DFT results

NiCu3Mg2 [P-3m1], on the lattice of NiCu3Al2 by rev-vdW-DF2 → calculated VBM–CBM gap 0.0 eV
rhombohedral Ba2LuSbO6 [R-3m, #166], lattice parameters set to Ba2LuBiO6 values by hybrid DFT (HSE06) → calculated VBM–CBM gap 4.7 eV
monoclinic ordered Sn0.4Si0.6 [C2/m, #12] by DFT (LDA) → calculated VBM–CBM gap 0.2 eV
beta-MoGe2 [I4/mmm, #139], uniaxial strain ∥ [001]: +0.8% by hybrid DFT (HSE06) → calculated VBM–CBM gap 0.0 eV; vs measured: unstrained MoGe2 (phase not stated): band gap 0 eV (metallic, no gap)
rhombohedral CsPt2Se3 [R-3m, #166] by hybrid DFT (HSE06) → calculated VBM–CBM gap 1.8 eV
orthorhombic MgTi2O5 [Cmcm, #63] by hybrid DFT (HSE06) → calculated VBM–CBM gap 4.5 eV; vs measured: band gap 3.4 eV (pseudobrookite)
stannite-type Cu2ZnGeTe4, uniaxial strain ∥ [110]: -4.5% by BEEF-vdW → calculated VBM–CBM gap 0.0 eV
tetragonal Pd2CuIn [I4/mmm, #139] by N12 → calculated VBM–CBM gap 0.0 eV